DFT results

| Formula | Symmetry | Case | Functional | Result |
|---|---|---|---|---|
| antipolar orthorhombic (Pbca) HfO2 with Y on 6.25% of the cation sites and compensating vacancies on 1.56% of the O sites, the dopants filling adjacent cation planes in turn normal to the polar phase's c axis | - | stress-free, Hf30Y2O63 cell | r²SCAN | shortest pseudocubic lattice parameter 5.025 Å; intermediate axis length of the pseudocubic unit cell 5.090 Å; long-axis lattice parameter of the pseudocubic cell 5.239 Å |
| cubic C | Fd-3m | Be substitutional adjacent to a N substitutional, charge 0, spin 1/2, about Cs symmetry, nucleus: C with 4 C at 1.53 to 1.55 Å, 4.01 Å from the atom with the most spin, mean of 2 alike | r2SCAN on HSE06 geometries | Voronoi atomic spin population ρ 0.023 electrons |